Simulation summary

When the reaction Ru(CH3CH)Cp(CO)2* → RuCp(CO)2* + CH3CH* on Ru(10-11) is calculated with harmonic transition-state theory on r²SCAN+rVV10//rev-vdW-DF2 (remark: the same calculation in rev-vdW-DF2 missed its lab check on barriers; the barrier may be far too high, as the path may not begin at the reactant's lowest pose), the log10(k_1/s⁻¹), forward step, T = 200 °C is 7.8, the log10(k_1/s⁻¹), forward step, T = 300 °C is 8.8, the log10(k_1/s⁻¹), forward step, T = 400 °C is 9.4 and the log10 of the reverse rate coefficient in s⁻¹ per surface site at 300 °C, for unit coverages of the reacting species is 2.4. When the Langmuir–Hinshelwood step RhCl(CO)2* + H* → Rh(CO)2* + HCl* on the (111) surface of Rh precovered with 11.9 H per nm² (periodic surface cell of 1.01 square nanometres) is calculated with harmonic transition-state theory on optB88-vdW//rev-vdW-DF2 (remark: the same calculation in rev-vdW-DF2 missed its lab check on clean surfaces' barriers; no saddle was found on the path; may be too fast, as any rise to the separated fragments isn't counted), the log10 k_fwd (s⁻¹ per site, unit coverages) at 200 °C is 1.9, the log10 k_fwd (s⁻¹ per site, unit coverages) at 300 °C is 4.4 and the log10 k_fwd (s⁻¹ per site, unit coverages) at 400 °C is 6.2.